unsupported (001) nanosheet comprising 2 cationic layers of m-Hf0.5Zr0.5O2 (P21/c), Hf and Zr in alternate planes, with 2 H2O taken up on each face per 27 Å² cell
functional: r²SCAN+rVV10
remark: not checked against measurements
energy with respect to the bulk monoclinic (P21/c) phase and isolated H2O at 0 K: -46.5 meV per cation